Relaxed structures from a DFT study of the reaction N-H* + WF6 → N-WF5* + HF (first ligand exchange) on α-cristobalite SiO2(101) with 4.9 NH2 per nm²

They can include metastable forms, forms that only their symmetry keeps from distorting, and reference structures, such as a clean host or a free molecule. Many lattices were held, and may come from another functional. Learned potentials proposed many of the starting structures, and made any amorphous part.

A slab (6 F, 24 H, 8 N, 56 O, 32 Si and 1 W atoms), relaxed in r2SCAN+rVV10 with the first 40 atoms held:
127
Lattice="12.8567 0 0 -2.0524 12.6918 0 0 0 25" pbc="T T F"
H 7.08 2.814 6
H 3.353 5.987 6
H -0.375 9.16 6
H 8.755 12.333 6
H 1.73 0.184 6.474
H 10.859 3.357 6.474
H 7.132 6.53 6.474
H 3.405 9.703 6.474
O 5.86 1.102 7.332
O 2.133 4.275 7.332
O 11.262 7.448 7.332
O 7.535 10.621 7.332
Si 6.589 2.542 7.355
Si 2.862 5.715 7.355
Si -0.866 8.888 7.355
Si 8.264 12.061 7.355
Si 2.254 0.294 7.843
O 9.266 0.518 7.774
Si 11.383 3.467 7.843
O 5.539 3.691 7.774
Si 7.656 6.64 7.843
O 1.812 6.864 7.774
Si 3.929 9.813 7.843
O 10.942 10.037 7.774
O 0 2.816 7.898
O 9.129 5.989 7.898
O 5.402 9.162 7.898
O 1.675 12.335 7.898
Si 5.232 0.017 8.345
O 2.383 1.84 8.29
Si 1.505 3.19 8.345
O 11.512 5.013 8.29
Si 10.634 6.363 8.345
O 7.785 8.186 8.29
Si 6.907 9.536 8.345
O 4.058 11.358 8.29
O 7.806 2.577 8.414
O 4.078 5.75 8.414
O 0.351 8.923 8.414
O 9.48 12.096 8.414
Si 9.101 1.719 8.848
Si 1.651 8.069 8.843
O 10.409 2.671 8.87
Si 5.38 4.893 8.854
O 6.683 5.848 8.867
O 2.956 9.021 8.869
Si 10.779 11.238 8.852
O -0.775 12.195 8.867
O 5.266 0.642 9.83
O 1.502 3.819 9.84
O 10.674 7.007 9.818
O 6.959 10.168 9.828
O 8.869 1.15 10.341
O 1.449 7.485 10.334
O 10.582 10.661 10.347
O 5.203 4.32 10.356
Si 4.681 0.405 11.312
O 0.173 2.122 11.338
Si 0.944 3.54 11.327
O 9.325 5.333 11.326
Si 10.06 6.774 11.283
O 5.599 8.507 11.328
Si 6.366 9.931 11.307
O 1.843 11.684 11.352
O 9.039 7.963 11.634
O 5.338 11.129 11.644
O 3.666 1.611 11.659
Si 9.472 1.291 11.832
O -0.11 4.7 11.768
Si 2.066 7.66 11.819
O 10.943 0.629 11.884
Si 5.773 4.491 11.864
O 3.529 6.999 11.915
O -0.212 10.154 11.942
Si -1.687 10.796 11.851
O 7.252 3.85 12.003
O 9.623 2.843 12.285
O 5.887 6.041 12.307
O 11.286 6.82 12.345
O 2.168 9.204 12.273
O -1.571 12.353 12.301
O 5.886 0.43 12.388
Si 12.447 1.007 12.361
O 2.148 3.586 12.399
Si 8.783 4.23 12.384
Si 5.032 7.418 12.384
O 7.555 9.956 12.403
Si 1.296 10.568 12.393
Si -0.266 5.979 12.743
Si 3.471 2.738 12.814
O 1.074 6.848 12.812
Si 8.854 9.077 12.817
Si 5.136 12.249 12.807
O 8.499 0.517 12.867
O 4.776 3.699 12.864
O 10.178 10.013 12.858
N 9.084 4.869 13.944
N 5.184 8.073 13.946
N 12.542 1.618 13.963
N 1.486 11.176 13.97
H 8.84 5.846 14.101
H 4.994 9.065 14.07
H 1.249 12.149 14.143
H 11.827 2.292 14.213
N 3.22 2.029 14.34
N 8.599 8.351 14.318
N 4.885 11.52 14.32
H 11.247 5.129 14.413
N -0.613 5.402 14.388
H -0.059 4.58 14.623
H 3.921 11.418 14.618
H 12.578 0.912 14.688
H 2.271 2.036 14.69
H 8.789 4.325 14.745
H 4.81 7.551 14.727
H 7.655 8.248 14.663
H 1.193 10.593 14.745
F -0.594 7.963 14.771
H 9.313 8.248 15.021
H 3.885 2.194 15.08
H 5.507 11.706 15.09
F 1.408 6.197 15.652
F 10.691 6.656 16.017
W -0.289 6.769 16.177
F 0.773 8.229 16.675
F -0.319 5.019 16.863
F -0.806 7.096 17.93

A slab (5 F, 23 H, 8 N, 56 O, 32 Si and 1 W atoms), relaxed in r2SCAN+rVV10 with the first 40 atoms held:
125
Lattice="12.8567 0 0 -2.0524 12.6918 0 0 0 25" pbc="T T F"
H 7.08 2.814 6
H 3.353 5.987 6
H -0.375 9.16 6
H 8.755 12.333 6
H 1.73 0.184 6.474
H 10.859 3.357 6.474
H 7.132 6.53 6.474
H 3.405 9.703 6.474
O 5.86 1.102 7.332
O 2.133 4.275 7.332
O 11.262 7.448 7.332
O 7.535 10.621 7.332
Si 6.589 2.542 7.355
Si 2.862 5.715 7.355
Si -0.866 8.888 7.355
Si 8.264 12.061 7.355
Si 2.254 0.295 7.843
O 9.267 0.518 7.774
Si 11.383 3.467 7.843
O 5.539 3.691 7.774
Si 7.656 6.64 7.843
O 1.812 6.864 7.774
Si 3.929 9.813 7.843
O 10.941 10.037 7.774
O 0 2.816 7.898
O 9.129 5.989 7.898
O 5.402 9.162 7.898
O 1.675 12.335 7.898
Si 5.232 0.017 8.345
O 2.383 1.84 8.29
Si 1.505 3.19 8.345
O 11.512 5.013 8.29
Si 10.634 6.363 8.345
O 7.785 8.186 8.29
Si 6.907 9.536 8.345
O 4.058 11.358 8.29
O 7.806 2.577 8.414
O 4.078 5.75 8.414
O 0.351 8.923 8.414
O 9.481 12.096 8.414
Si 5.372 4.892 8.847
Si 9.104 1.722 8.854
O 10.409 2.675 8.867
O 6.683 5.84 8.869
Si 1.651 8.067 8.85
O 2.955 9.02 8.867
Si 10.779 11.238 8.854
O -0.773 12.191 8.868
O 5.259 0.654 9.825
O 1.534 3.822 9.828
O 10.724 6.978 9.831
O 6.932 10.158 9.833
O 5.125 4.322 10.338
O 1.452 7.494 10.347
O 8.898 1.188 10.366
O 10.568 10.669 10.352
Si 4.654 0.418 11.299
O 0.167 2.155 11.333
Si 0.931 3.581 11.301
O 9.255 5.33 11.259
Si 10.065 6.738 11.273
O 5.522 8.518 11.334
Si 6.322 9.926 11.307
O 1.822 11.691 11.323
O 3.626 1.615 11.644
O -0.101 4.778 11.643
O 9.047 7.955 11.554
O 5.319 11.139 11.657
Si 5.683 4.491 11.843
Si 9.45 1.347 11.881
O 7.159 3.827 11.919
Si 1.998 7.67 11.86
Si -1.732 10.824 11.866
O 10.925 0.717 12.004
O 3.465 7.015 12.015
O -0.253 10.194 11.984
O 9.545 2.913 12.335
Si 8.657 4.259 12.304
O 5.839 6.039 12.278
O 2.112 9.223 12.296
O -1.647 12.372 12.325
O 5.855 0.442 12.377
Si 12.455 1.083 12.409
O 2.12 3.611 12.394
O 11.19 6.697 12.436
Si 4.992 7.42 12.402
O 7.526 9.912 12.391
Si 1.268 10.605 12.39
Si 3.422 2.733 12.809
Si -0.3 5.894 12.81
O 0.972 6.896 12.846
Si 8.838 9.036 12.751
Si 5.108 12.271 12.809
O 8.462 0.543 12.871
O 4.719 3.705 12.869
O 10.137 10 12.859
N 8.653 5.038 13.879
H 8.741 6.079 13.855
N 1.487 11.264 13.946
N -0.171 1.745 13.963
N 5.256 8.048 13.963
H -0.338 2.741 14.087
H 5.059 9.032 14.133
H 1.314 12.259 14.079
N 8.594 8.158 14.203
N 3.187 1.993 14.322
N -0.456 5.173 14.34
N 4.864 11.534 14.325
H 7.62 8.113 14.499
H 2.217 1.886 14.603
H 3.886 11.411 14.572
H 1.147 10.744 14.744
H 12.317 1.238 14.757
F 7.948 2.714 14.841
H 11.499 5.012 14.763
H 4.985 7.488 14.76
H 0.252 5.336 15.039
H 9.198 8.327 14.995
H 3.77 2.276 15.097
H 5.391 11.885 15.112
F 6.427 4.77 15.539
W 8.242 4.357 15.621
F 10.004 3.875 16.033
F 8.566 6.043 16.309
F 7.83 3.652 17.322

A slab (5 F, 23 H, 8 N, 56 O, 32 Si and 1 W atoms), relaxed in r2SCAN+rVV10 with the first 40 atoms held:
125
Lattice="12.8567 0 0 -2.0524 12.6918 0 0 0 25" pbc="T T F"
H 7.08 2.814 6
H 3.353 5.987 6
H -0.375 9.16 6
H 8.755 12.333 6
H 1.73 0.184 6.474
H 10.859 3.357 6.474
H 7.132 6.53 6.474
H 3.405 9.703 6.474
O 5.86 1.102 7.332
O 2.133 4.275 7.332
O 11.262 7.448 7.332
O 7.535 10.621 7.332
Si 6.589 2.542 7.355
Si 2.862 5.715 7.355
Si -0.866 8.888 7.355
Si 8.264 12.061 7.355
Si 2.254 0.295 7.843
O 9.267 0.518 7.774
Si 11.383 3.467 7.843
O 5.539 3.691 7.774
Si 7.656 6.64 7.843
O 1.812 6.864 7.774
Si 3.929 9.813 7.843
O 10.941 10.037 7.774
O 0 2.816 7.898
O 9.129 5.989 7.898
O 5.402 9.162 7.898
O 1.675 12.335 7.898
Si 5.232 0.017 8.345
O 2.383 1.84 8.29
Si 1.505 3.19 8.345
O 11.512 5.013 8.29
Si 10.634 6.363 8.345
O 7.785 8.186 8.29
Si 6.907 9.536 8.345
O 4.058 11.358 8.29
O 7.806 2.577 8.414
O 4.078 5.75 8.414
O 0.351 8.923 8.414
O 9.481 12.096 8.414
Si 1.651 8.068 8.849
Si 9.103 1.719 8.851
O 10.408 2.673 8.867
Si 5.38 4.892 8.855
O 6.682 5.849 8.867
O 2.956 9.02 8.868
Si 10.778 11.237 8.851
O -0.775 12.194 8.868
O 5.256 0.658 9.823
O 1.515 3.828 9.83
O 10.666 7.016 9.814
O 6.943 10.169 9.827
O 8.891 1.152 10.349
O 1.449 7.497 10.349
O 10.577 10.645 10.34
O 5.209 4.324 10.361
Si 4.659 0.435 11.302
O 0.145 2.17 11.342
Si 0.935 3.579 11.312
O 9.298 5.355 11.318
Si 10.04 6.792 11.274
O 5.547 8.537 11.337
Si 6.334 9.95 11.301
O 1.817 11.714 11.335
O 3.641 1.639 11.65
O 9.006 7.977 11.612
O 5.32 11.161 11.63
O -0.101 4.771 11.696
Si 2.025 7.691 11.85
Si -1.709 10.812 11.845
Si 9.47 1.314 11.851
Si 5.751 4.513 11.877
O 10.938 0.657 11.954
O 3.483 7.024 11.986
O -0.234 10.173 11.971
O 7.232 3.888 12.056
O 9.604 2.873 12.28
O 5.853 6.07 12.301
O 11.258 6.848 12.341
O 2.144 9.242 12.28
O -1.596 12.369 12.265
O 5.865 0.459 12.376
Si 12.458 1.046 12.377
O 2.133 3.625 12.388
Si 8.774 4.259 12.391
Si 5 7.444 12.402
O 7.529 9.972 12.392
Si 1.277 10.61 12.39
Si -0.299 5.984 12.742
Si 3.445 2.761 12.813
Si 8.83 9.091 12.791
Si 5.115 12.278 12.796
O 8.474 0.548 12.872
O 4.747 3.727 12.874
O 1.001 6.92 12.852
O 10.15 10.031 12.856
N 9.118 4.917 13.943
N -0.172 1.645 13.951
N 5.208 8.1 13.96
N 1.485 11.254 13.953
H 8.86 5.894 14.094
H 5.039 9.097 14.085
H 1.301 12.244 14.099
H -0.419 2.6 14.171
N 3.196 2.03 14.33
H 11.137 5.114 14.292
N -0.699 5.343 14.318
N 8.598 8.314 14.289
N 4.861 11.526 14.302
H 2.22 1.937 14.597
H 7.627 8.214 14.571
H 3.882 11.413 14.555
H 12.498 1.051 14.747
H 4.836 7.586 14.748
H 1.163 10.716 14.747
H 8.841 4.373 14.752
H 3.745 2.355 15.113
H 9.182 8.573 15.071
H 5.409 11.823 15.096
F 1.805 5.603 15.27
W 0.145 5.378 16.036
F 0.496 3.544 16.13
F 0.017 7.224 16.237
F 11.307 5.068 16.725
F 0.792 5.423 17.804

A slab (5 F, 23 H, 8 N, 56 O, 32 Si and 1 W atoms), relaxed in r2SCAN+rVV10 with the first 40 atoms held:
125
Lattice="12.8567 0 0 -2.0524 12.6918 0 0 0 25" pbc="T T F"
H 7.08 2.814 6
H 3.353 5.987 6
H -0.375 9.16 6
H 8.755 12.333 6
H 1.73 0.184 6.474
H 10.859 3.357 6.474
H 7.132 6.53 6.474
H 3.405 9.703 6.474
O 5.86 1.102 7.332
O 2.133 4.275 7.332
O 11.262 7.448 7.332
O 7.535 10.621 7.332
Si 6.589 2.542 7.355
Si 2.862 5.715 7.355
Si -0.866 8.888 7.355
Si 8.264 12.061 7.355
Si 2.254 0.295 7.843
O 9.267 0.518 7.774
Si 11.383 3.467 7.843
O 5.539 3.691 7.774
Si 7.656 6.64 7.843
O 1.812 6.864 7.774
Si 3.929 9.813 7.843
O 10.941 10.037 7.774
O 0 2.816 7.898
O 9.129 5.989 7.898
O 5.402 9.162 7.898
O 1.675 12.335 7.898
Si 5.232 0.017 8.345
O 2.383 1.84 8.29
Si 1.505 3.19 8.345
O 11.512 5.013 8.29
Si 10.634 6.363 8.345
O 7.785 8.186 8.29
Si 6.907 9.536 8.345
O 4.058 11.358 8.29
O 7.806 2.577 8.414
O 4.078 5.75 8.414
O 0.351 8.923 8.414
O 9.481 12.096 8.414
Si 9.105 1.722 8.848
Si 1.647 8.065 8.849
O 10.41 2.674 8.867
Si 5.375 4.891 8.85
O 6.681 5.845 8.866
O 2.954 9.018 8.869
Si 10.784 11.24 8.851
O -0.772 12.197 8.866
O 5.26 0.663 9.817
O 1.544 3.822 9.827
O 10.668 6.99 9.832
O 6.929 10.152 9.844
O 8.904 1.152 10.347
O 5.16 4.303 10.338
O 1.411 7.5 10.342
O 10.621 10.665 10.351
Si 4.642 0.424 11.279
O 0.156 2.179 11.331
Si 0.944 3.592 11.302
O 9.287 5.331 11.328
Si 10.074 6.745 11.308
O 5.575 8.449 11.31
Si 6.332 9.872 11.319
O 1.844 11.68 11.316
O 3.61 1.606 11.632
O -0.075 4.796 11.641
O 9.066 7.947 11.68
O 5.291 11.062 11.698
Si 9.484 1.321 11.848
Si 5.75 4.459 11.837
Si 2.008 7.646 11.837
O 7.221 3.801 11.926
O 3.476 6.992 11.897
Si -1.699 10.854 11.867
O 10.947 0.663 11.972
O -0.223 10.217 12.06
O 5.865 0.463 12.341
O 9.594 2.867 12.309
O 5.887 6.014 12.259
O 2.15 9.2 12.285
O -1.586 12.409 12.293
Si 12.463 1.087 12.394
O 2.139 3.612 12.39
Si 8.721 4.233 12.377
O 11.264 6.767 12.402
Si 4.983 7.354 12.37
O 7.511 9.923 12.429
Si 1.321 10.587 12.392
Si 5.111 12.285 12.735
O 8.467 0.525 12.834
Si 3.441 2.734 12.798
Si -0.276 5.91 12.808
Si 8.846 9.086 12.814
O 10.131 10.078 12.843
O 4.761 3.672 12.851
O 1.024 6.879 12.867
N 8.875 4.889 13.945
N 1.674 11.239 13.945
N -0.197 1.739 13.954
N 4.994 7.868 13.98
H -0.377 2.733 14.082
H 8.505 5.828 14.079
H 1.431 12.218 14.103
N 3.213 1.97 14.305
N -0.522 5.174 14.321
N 8.582 8.352 14.333
H 4.441 8.665 14.26
H 3.707 11.401 14.287
N 4.723 11.648 14.316
H 5.86 7.844 14.499
H 2.24 1.853 14.576
H 11.37 5.086 14.622
H 12.291 1.218 14.74
H 8.588 4.305 14.72
H 9.407 8.008 14.809
H 1.396 10.694 14.753
H 8.014 8.875 14.99
H 3.774 2.271 15.089
H 0.098 5.376 15.09
F 7.175 12.152 15.311
F 6.259 9.826 15.849
W 5.579 11.569 16.022
F 7.218 0.629 16.488
F 3.963 10.895 16.633
F 6.214 11.448 17.791

A slab (5 F, 23 H, 8 N, 56 O, 32 Si and 1 W atoms), relaxed in r2SCAN+rVV10 with the first 40 atoms held:
125
Lattice="12.8567 0 0 -2.0524 12.6918 0 0 0 25" pbc="T T F"
H 7.08 2.814 6
H 3.353 5.987 6
H -0.375 9.16 6
H 8.755 12.333 6
H 1.73 0.184 6.474
H 10.859 3.357 6.474
H 7.132 6.53 6.474
H 3.405 9.703 6.474
O 5.86 1.102 7.332
O 2.133 4.275 7.332
O 11.262 7.448 7.332
O 7.535 10.621 7.332
Si 6.589 2.542 7.355
Si 2.862 5.715 7.355
Si -0.866 8.888 7.355
Si 8.264 12.061 7.355
Si 2.254 0.294 7.843
O 9.266 0.518 7.774
Si 11.383 3.467 7.843
O 5.539 3.691 7.774
Si 7.656 6.64 7.843
O 1.812 6.864 7.774
Si 3.929 9.813 7.843
O 10.942 10.037 7.774
O 0 2.816 7.898
O 9.129 5.989 7.898
O 5.402 9.162 7.898
O 1.675 12.335 7.898
Si 5.232 0.017 8.345
O 2.383 1.84 8.29
Si 1.505 3.19 8.345
O 11.512 5.013 8.29
Si 10.634 6.363 8.345
O 7.785 8.186 8.29
Si 6.907 9.536 8.345
O 4.058 11.358 8.29
O 7.806 2.577 8.414
O 4.078 5.75 8.414
O 0.351 8.923 8.414
O 9.48 12.096 8.414
Si 1.65 8.068 8.849
Si 9.103 1.719 8.851
O 10.409 2.674 8.868
Si 5.38 4.892 8.855
O 6.682 5.849 8.867
O 2.956 9.019 8.868
Si 10.778 11.237 8.851
O -0.775 12.194 8.868
O 5.259 0.655 9.825
O 1.517 3.825 9.832
O 10.664 7.017 9.814
O 6.945 10.169 9.827
O 8.891 1.152 10.349
O 1.447 7.498 10.349
O 10.575 10.646 10.34
O 5.209 4.323 10.359
Si 4.66 0.431 11.303
O 0.145 2.166 11.342
Si 0.938 3.573 11.313
O 9.306 5.35 11.32
Si 10.044 6.789 11.277
O 5.552 8.535 11.338
Si 6.338 9.949 11.302
O 1.817 11.711 11.334
O 9.007 7.97 11.622
O 5.323 11.159 11.632
O 3.645 1.638 11.651
O -0.099 4.766 11.694
Si 2.028 7.689 11.848
Si -1.707 10.809 11.844
Si 9.473 1.311 11.85
Si 5.755 4.511 11.875
O 10.941 0.652 11.95
O 7.237 3.885 12.049
O 3.487 7.022 11.977
O -0.232 10.167 11.963
O 9.608 2.869 12.282
O 5.858 6.067 12.301
O 11.265 6.846 12.341
O 2.146 9.239 12.284
O -1.592 12.365 12.267
O 5.863 0.452 12.381
Si 12.46 1.041 12.378
O 2.133 3.619 12.393
Si 8.778 4.254 12.391
Si 5.003 7.441 12.399
O 7.533 9.972 12.392
Si 1.277 10.606 12.389
Si -0.293 5.98 12.74
Si 3.448 2.759 12.815
Si 8.833 9.089 12.795
Si 5.116 12.275 12.798
O 8.476 0.545 12.871
O 4.753 3.722 12.871
O 1.008 6.913 12.851
O 10.155 10.028 12.857
N 9.117 4.909 13.946
N -0.175 1.636 13.953
N 5.203 8.091 13.961
N 1.474 11.248 13.953
H 8.854 5.884 14.101
H 5.02 9.085 14.09
H 1.271 12.234 14.102
H 12.407 2.58 14.187
N 3.202 2.034 14.334
H 11.152 5.114 14.306
N -0.685 5.34 14.318
N 8.6 8.324 14.299
N 4.866 11.53 14.307
H 2.233 1.977 14.63
H 7.63 8.224 14.583
H 3.895 11.434 14.586
H 12.528 1.028 14.744
H 4.837 7.569 14.745
H 1.165 10.701 14.744
H 8.842 4.36 14.752
H 3.794 2.314 15.102
H 9.187 8.586 15.077
H 5.453 11.783 15.087
F 1.853 5.524 15.217
W 0.199 5.383 16.016
F 0.487 3.54 16.143
F 0.145 7.237 16.16
F 11.368 5.15 16.753
F 0.876 5.45 17.772

A slab (5 F, 23 H, 8 N, 56 O, 32 Si and 1 W atoms), relaxed in r2SCAN+rVV10 with the first 40 atoms held:
125
Lattice="12.8567 0 0 -2.0524 12.6918 0 0 0 25" pbc="T T F"
H 7.08 2.814 6
H 3.353 5.987 6
H -0.375 9.16 6
H 8.755 12.333 6
H 1.73 0.184 6.474
H 10.859 3.357 6.474
H 7.132 6.53 6.474
H 3.405 9.703 6.474
O 5.86 1.102 7.332
O 2.133 4.275 7.332
O 11.262 7.448 7.332
O 7.535 10.621 7.332
Si 6.589 2.542 7.355
Si 2.862 5.715 7.355
Si -0.866 8.888 7.355
Si 8.264 12.061 7.355
Si 2.254 0.295 7.843
O 9.267 0.518 7.774
Si 11.383 3.467 7.843
O 5.539 3.691 7.774
Si 7.656 6.64 7.843
O 1.812 6.864 7.774
Si 3.929 9.813 7.843
O 10.941 10.037 7.774
O 0 2.816 7.898
O 9.129 5.989 7.898
O 5.402 9.162 7.898
O 1.675 12.335 7.898
Si 5.232 0.017 8.345
O 2.383 1.84 8.29
Si 1.505 3.19 8.345
O 11.512 5.013 8.29
Si 10.634 6.363 8.345
O 7.785 8.186 8.29
Si 6.907 9.536 8.345
O 4.058 11.358 8.29
O 7.806 2.577 8.414
O 4.078 5.75 8.414
O 0.351 8.923 8.414
O 9.481 12.096 8.414
Si 9.1 1.716 8.84
O 10.405 2.672 8.87
Si 5.381 4.893 8.851
O 6.684 5.848 8.867
Si 1.651 8.067 8.852
O 2.955 9.021 8.867
Si 10.78 11.239 8.851
O -0.774 12.196 8.866
O 5.274 0.66 9.82
O 1.518 3.816 9.839
O 10.65 7.005 9.823
O 6.941 10.173 9.825
O 8.856 1.1 10.312
O 5.218 4.315 10.352
O 1.458 7.495 10.351
O 10.59 10.672 10.351
Si 4.689 0.421 11.3
O 0.139 2.155 11.329
Si 0.937 3.561 11.321
Si 10.074 6.801 11.31
O 5.574 8.528 11.337
Si 6.358 9.944 11.31
O 1.862 11.693 11.325
O 9.354 5.348 11.381
O 3.66 1.615 11.648
O -0.085 4.748 11.73
O 9.025 7.968 11.664
O 5.331 11.141 11.662
O 10.949 0.591 11.846
Si 9.483 1.256 11.789
Si 5.759 4.504 11.866
Si 2.044 7.672 11.852
Si -1.684 10.837 11.853
O 7.246 3.869 12.033
O 3.514 7.022 11.97
O -0.211 10.191 11.964
O 9.656 2.832 12.145
Si 12.431 1.03 12.347
Si 8.791 4.18 12.335
O 5.88 6.053 12.295
O 11.312 6.876 12.347
O 2.155 9.224 12.291
O -1.558 12.393 12.297
O 5.893 0.46 12.375
O 2.13 3.572 12.41
Si 5.032 7.433 12.402
O 7.568 9.985 12.379
Si 1.307 10.601 12.384
Si 3.464 2.737 12.807
Si -0.285 5.961 12.782
Si 8.864 9.111 12.82
Si 5.139 12.277 12.81
O 8.506 0.543 12.857
O 4.754 3.714 12.851
O 1.039 6.888 12.856
O 10.174 10.07 12.864
N 12.481 1.654 13.943
N 1.516 11.256 13.943
N 9.084 4.661 13.99
N 5.258 8.063 13.956
H 11.823 2.404 14.132
H 10.068 4.995 14.071
H 5.096 9.046 14.15
H 1.316 12.244 14.082
N 3.248 2.016 14.334
N -0.736 5.281 14.296
N 8.718 8.391 14.343
N 4.901 11.567 14.337
H -0.147 4.535 14.649
H 7.824 7.981 14.587
H 3.927 11.435 14.592
H 12.386 0.964 14.679
H 2.304 1.998 14.699
H 1.209 10.719 14.742
H 5.128 7.489 14.775
F 6.916 3.411 14.871
H 3.924 2.201 15.06
H -0.916 5.934 15.051
H 9.146 8.831 15.142
H 5.435 11.921 15.118
W 8.265 4.364 15.69
F 7.165 5.873 15.681
F 9.203 2.778 15.999
F 9.655 5.335 16.438
F 7.557 4.045 17.409
